Simulation summary

Compound; System; Method; Remark; Optical m* for p-type carriers [m0]; ωp (unscreened) [eV]
hexagonal 2H-MoS₂ (P63/mmc) with Mo sites 3.12% occupied by Ta (5.8×10²⁰ dopants/cm³); layered crystal in bulk form, neutral dopant superlattice, r2SCAN+rVV10 cell parameters of the undoped host, SOC excluded; HSE06 on r²SCAN+rVV10 geometries; this method missed its lab check; 0.773; 1.01
C-doped InSb (F-43m, 9.0×10²⁰ cm⁻³, 6.25% of Sb sites substituted); non-SOC calculation, ordered array of charge-neutral dopants, undoped r2SCAN+rVV10 cell parameters; HSE06 on r²SCAN geometries; this method missed its lab check; 0.412; 1.74
2H-MoSe2 (P63/mmc) with V on 4.17% of the Mo sites (6.7×10²⁰ cm⁻³); bulk layered crystal, periodic array of neutral dopants, at the undoped r2SCAN+rVV10 lattice, no spin-orbit coupling; HSE06 on r²SCAN+rVV10 geometries; "this method missed its lab check; the sampled k-points may miss some valleys"; 0.957; 0.985
Si₃Ge in the P-4m2 structure with 6.25% substitution of Ge by Be (7.5×10²⁰ cm⁻³); periodically doped ordered alloy, neutral impurities, r2SCAN cell parameters from before doping, excluding SOC; r²SCAN; the same calculation in HSE06 missed its lab check; 0.380; 2.34